{"formula": "Fe6AlMoP8Se8", "sg": "P1", "xc": "r2SCANh", "ρ_calc [g/cc]": 5.83, "E_compound − E_competing phases [meV per atom]": 268}
{"formula": "K8Sr8PbSn7HCl38F", "sg": "P1", "xc": "r2SCAN+rVV10", "modulus of rigidity [GPa]": 13, "elastic modulus (E) [GPa]": 35}